Computed values

When tetragonal manganese iron oxide Mn₂FeO₃ (I4̄m2) (start: HSE06) is calculated with spin-polarised G0W0 from HSE06, the margin from the conduction edge up to the lowest empty d level by G0W0 from HSE06 is 2.51 eV.
We ran spin-polarised G0W0 from HSE06 on NiO (Fm-3m) (start: HSE06) and found that its margin from the conduction edge up to the lowest empty d level by G0W0 from HSE06 is 0.55 eV.